DFT results

Q: What does PET-MAD-S 1.6 (machine-learned potential) give for PbCdSeTe in R3m, #160?
A: The bulk modulus B is 47 GPa.

Q: What does HSE06@PBE give for an ultrathin sheet of Ta2Mo2O11 in R-3m, #166 (2-layer stack)?
A: The electron affinity (EA) is 5.39 eV.

Task: estimate the PBEsol result for the (001) facet of Co2NiCu2 in Immm, #71 (6.2-Å-thick slab).
Answer: mean density of states in a window of roughly ±0.2 eV centred on EF 1.482 states/eV per atom, spin polarization around the Fermi energy -76.39 % and highest spin moment of any atom 1.869 Bohr magnetons

Task: estimate the mBJ result for Sn substituting for Sb in LiZnSb in F-43m (1 in 8) (remark: doubtful).
Answer: total magnetic moment per cell 0.404 Bohr magnetons and highest spin moment of any atom 0.079 Bohr magnetons